Computed values

Crystal, Space group, System, Method, Work function φ [eV]
Ag7In3, C2/m, "(100) surface, 7.3 Å film", BEEF-vdW, 4.4
Ti6CN2 (0 0 1), P42/mnm, film thickness 4.6 Å, r2SCAN+D3(BJ)-ATM, 3.2